Calculated properties

- gaseous Co(vtms)(CO)2(NO), name: dicarbonyl(nitrosyl)(vinyltrimethylsilane)cobalt: G0W0@ωB97X-D3(BJ)//ωB97X-D3(BJ) (remark: not checked against measurements; spin-contaminated) binding energy of the occupied level numbered 19 from the HOMO, degenerate sets counted once 14.4 eV, binding energy of the occupied level numbered 20 from the HOMO, degenerate sets counted once 14.7 eV, binding energy of the occupied level numbered 21 from the HOMO, degenerate sets counted once 14.7 eV, binding energy of the occupied level numbered 22 from the HOMO, degenerate sets counted once 14.9 eV, binding energy of the occupied level numbered 23 from the HOMO, degenerate sets counted once 15.0 eV, binding energy of the occupied level numbered 24 from the HOMO, degenerate sets counted once 15.3 eV
- gaseous RhCp(CO)2, name: dicarbonyl(cyclopentadienyl)rhodium: G0W0@ωB97X-D3(BJ)//ωB97X-D3(BJ) (remark: not checked against measurements) binding energy of the occupied level numbered 19 from the HOMO, degenerate sets counted once 34.4 eV
- gaseous CoCp(NMe3), name: (cyclopentadienyl)(trimethylamine)cobalt: G0W0@ωB97X-D3(BJ)//ωB97X-D3(BJ) (remark: not checked against measurements) binding energy of the occupied level numbered 19 from the HOMO, degenerate sets counted once 16.7 eV, binding energy of the occupied level numbered 20 from the HOMO, degenerate sets counted once 16.9 eV, binding energy of the occupied level numbered 21 from the HOMO, degenerate sets counted once 17.2 eV, binding energy of the occupied level numbered 22 from the HOMO, degenerate sets counted once 20.7 eV, binding energy of the occupied level numbered 23 from the HOMO, degenerate sets counted once 21.4 eV, binding energy of the occupied level numbered 24 from the HOMO, degenerate sets counted once 23.7 eV
- gaseous Ru(CO)4(thf), name: tetracarbonyl(tetrahydrofuran)ruthenium: G0W0@ωB97X-D3(BJ)//ωB97X-D3(BJ) (remark: not checked against measurements) binding energy of the occupied level numbered 19 from the HOMO, degenerate sets counted once 24.8 eV, binding energy of the occupied level numbered 20 from the HOMO, degenerate sets counted once 25.9 eV, binding energy of the occupied level numbered 21 from the HOMO, degenerate sets counted once 32.9 eV, binding energy of the occupied level numbered 22 from the HOMO, degenerate sets counted once 34.1 eV
- gaseous MnCp(CO)(NH3), name: ammine(carbonyl)(cyclopentadienyl)manganese: G0W0@ωB97X-D3(BJ)//ωB97X-D3(BJ) (remark: not checked against measurements; a ground state's spin is unsure) binding energy of the occupied level numbered 19 from the HOMO, degenerate sets counted once 17.2 eV, binding energy of the occupied level numbered 20 from the HOMO, degenerate sets counted once 17.7 eV, binding energy of the occupied level numbered 21 from the HOMO, degenerate sets counted once 18.0 eV, binding energy of the occupied level numbered 22 from the HOMO, degenerate sets counted once 22.1 eV, binding energy of the occupied level numbered 23 from the HOMO, degenerate sets counted once 26.5 eV, binding energy of the occupied level numbered 24 from the HOMO, degenerate sets counted once 29.2 eV
- gaseous Si(SiMe3)F2, name: difluoro(trimethylsilyl)silicon: G0W0@ωB97X-D3(BJ)//ωB97X-D3(BJ) (remark: not checked against measurements) binding energy of the occupied level numbered 19 from the HOMO, degenerate sets counted once 16.9 eV, binding energy of the occupied level numbered 20 from the HOMO, degenerate sets counted once 18.8 eV, binding energy of the occupied level numbered 21 from the HOMO, degenerate sets counted once 22.4 eV, binding energy of the occupied level numbered 22 from the HOMO, degenerate sets counted once 23.4 eV, binding energy of the occupied level numbered 23 from the HOMO, degenerate sets counted once 36.8 eV
- gaseous AsOCl2, name: dichlorooxoarsenic: G0W0@ωB97X-D3(BJ)//ωB97X-D3(BJ) (remark: not checked against measurements) binding energy of the occupied level numbered 19 from the HOMO, degenerate sets counted once 25.8 eV, binding energy of the occupied level numbered 20 from the HOMO, degenerate sets counted once 26.6 eV, binding energy of the occupied level numbered 21 from the HOMO, degenerate sets counted once 29.8 eV, binding energy of the occupied level numbered 22 from the HOMO, degenerate sets counted once 30.8 eV
- gaseous NiCl2(OMe2), name: dichloro(dimethyl ether)nickel: G0W0@ωB97X-D3(BJ)//ωB97X-D3(BJ) (remark: not checked against measurements) binding energy of the occupied level numbered 19 from the HOMO, degenerate sets counted once 14.0 eV, binding energy of the occupied level numbered 20 from the HOMO, degenerate sets counted once 14.6 eV, binding energy of the occupied level numbered 21 from the HOMO, degenerate sets counted once 14.8 eV, binding energy of the occupied level numbered 22 from the HOMO, degenerate sets counted once 14.9 eV, binding energy of the occupied level numbered 23 from the HOMO, degenerate sets counted once 15.0 eV, binding energy of the occupied level numbered 24 from the HOMO, degenerate sets counted once 15.1 eV
- gaseous Cu(acac)2, name: bis(acetylacetonato)copper: G0W0@ωB97X-D3(BJ)//ωB97X-D3(BJ) (remark: not checked against measurements) binding energy of the occupied level numbered 19 from the HOMO, degenerate sets counted once 12.6 eV, binding energy of the occupied level numbered 20 from the HOMO, degenerate sets counted once 12.8 eV, binding energy of the occupied level numbered 21 from the HOMO, degenerate sets counted once 13.0 eV, binding energy of the occupied level numbered 22 from the HOMO, degenerate sets counted once 13.1 eV, binding energy of the occupied level numbered 23 from the HOMO, degenerate sets counted once 13.2 eV, binding energy of the occupied level numbered 24 from the HOMO, degenerate sets counted once 13.3 eV
- gaseous Ir(O2CH)2, name: bis(formato)iridium: G0W0@ωB97X-D3(BJ)//ωB97X-D3(BJ) (remark: not checked against measurements) binding energy of the occupied level numbered 19 from the HOMO, degenerate sets counted once 21.3 eV, binding energy of the occupied level numbered 20 from the HOMO, degenerate sets counted once 31.3 eV, binding energy of the occupied level numbered 21 from the HOMO, degenerate sets counted once 34.6 eV
- gaseous Ga(acac)2, name: bis(acetylacetonato)gallium: G0W0@ωB97X-D3(BJ)//ωB97X-D3(BJ) (remark: not checked against measurements) binding energy of the occupied level numbered 19 from the HOMO, degenerate sets counted once 13.9 eV, binding energy of the occupied level numbered 20 from the HOMO, degenerate sets counted once 14.0 eV, binding energy of the occupied level numbered 21 from the HOMO, degenerate sets counted once 14.2 eV, binding energy of the occupied level numbered 22 from the HOMO, degenerate sets counted once 14.4 eV, binding energy of the occupied level numbered 23 from the HOMO, degenerate sets counted once 15.0 eV, binding energy of the occupied level numbered 24 from the HOMO, degenerate sets counted once 15.1 eV
- gaseous Ti(C5Me5)(OMe), name: methoxo(pentamethylcyclopentadienyl)titanium: G0W0@ωB97X-D3(BJ)//ωB97X-D3(BJ) (remark: not checked against measurements) binding energy of the occupied level numbered 19 from the HOMO, degenerate sets counted once 22.8 eV, binding energy of the occupied level numbered 20 from the HOMO, degenerate sets counted once 24.2 eV, binding energy of the occupied level numbered 21 from the HOMO, degenerate sets counted once 26.7 eV, binding energy of the occupied level numbered 22 from the HOMO, degenerate sets counted once 29.2 eV